Simulation summary

## quartz (silicon dioxide) in P3221, carbon-vacancy pair (C(Si)–Vac(O)), net magnetization 1 μB (q = +1), 0 μB (q = 0), metastable geometry for q = +1
DD-r2SCAN results
remark: one charge is never the lowest (negative U); one vibration describes it poorly; such barriers missed their lab check, and real ones can be far lower
non-radiative hole-capture barrier by Marcus theory, starting from charge state 0: 0.17 eV

## a-Ga2O3, O atom (neighbours Ga at 1.83 Å (which has 4 O), Ga at 1.93 Å (5 O), Ga at 1.97 Å (4 O); 3.03 Å from the defect) at an O vacancy (charge 0; the missing O was bonded to 3 Ga; nearest metals Ga at 1.4 Å, Ga at 1.7 Å, Ga at 2.3 Å, Ga at 3.3 Å and Ga at 3.4 Å)
LAK with a full core hole on r2SCAN geometries results
remark: such values missed their lab check; a learned potential made the glass; includes a lasting rearrangement of the glass
O K-edge XAS onset shift vs. the same atom in the defect-free structure: -0.75 eV
defect-induced shift of the same atom's O K-edge absorption centroid: 0.09 eV

## aluminum (Al) in Fm-3m, randomly placed S atoms on Al sites, 12.0 defects per 100 lattice sites
PBEsol results
remark: the lattice partly rebuilt itself on relaxing; a cell changed shape, which a film might not allow
volumetric mass density: 2.67 g/cm³
relative volume difference from the pristine crystal with the same number of sites (uncertain by 0.5 percentage points or more): 5.9 %

## amorphous InZnO_x (In/Zn = 5/1), O atom (neighbours In at 2.04 Å (which has 5 O), In at 2.12 Å (5 O), In at 2.27 Å (6 O), Zn at 2.35 Å (5 O); 2.58 Å from the defect) at an O vacancy (charge +2; the missing O was bonded to 3 In and 1 Zn; nearest metals Zn at 2.1 Å, In at 2.4 Å, In at 2.5 Å, In at 2.6 Å and In at 3.1 Å)
r2SCAN with half a core hole results
remark: such values missed their lab check; a learned potential made the glass
O K-edge XAS onset shift vs. the same atom in the defect-free structure: -0.36 eV
defect-induced shift of the same atom's O K-edge absorption centroid: -0.23 eV

## C-type yttria, platinum in an interstitial position, most stable configuration on the diffusion path
PBEsol results
remark: a rival form or path lies close; not checked against measurements
relaxation volume in charge state +2 with the Fermi level at the valence band maximum: 13.7 Å³
relaxation volume at charge +2, Fermi level at the bottom of the conduction band: 21.9 Å³

## vacuum-separated Hf0.5Zr0.5O2 (100) slab containing 6 cation planes and constructed from the antipolar orthorhombic structure (space group Pbca), Miller indices referred to a 10.0 × 5.2 × 5.1 Å cell, alternating Hf and Zr planes, 1 HF adsorbed per 27 Å² cell on each surface
PBEsol on r2SCAN+rVV10 geometries results
remark: not checked against measurements; the bare film is only metastable
[E(slab + n HF) − E(bare slab) − n E(HF)]/n: -2.214 eV

## near-interface O vacancy complexed with 2 H atoms at Al2O3/GaN(0001), amorphous Al2O3 on GaN(0001) (Ga face), interface no. 1, 0.8 Å from the interface into the Al2O3
r2SCAN results
remark: one site in one model; a lower structure may be missing; not checked against measurements
ΔE(passivation) with H2 molecules as the source or sink of atoms, for εF at midgap in GaN (negative values exothermic): -0.57 eV

## GaSb (F-43m) with Hg on 3.12% of the Ga sites (5.5×10²⁰ cm⁻³), periodic array of neutral dopants, at the undoped r2SCAN+rVV10 lattice, no spin-orbit coupling
LAK on r2SCAN geometries results
remark: not checked against measurements
depth of EF below the valence-band edge for rigid undoped-host bands with the same hole count: 0.255 eV
electronic density of states at EF from the undoped band structure, held rigid with the same number of valence band holes: 3.4e+21 per eV per cm³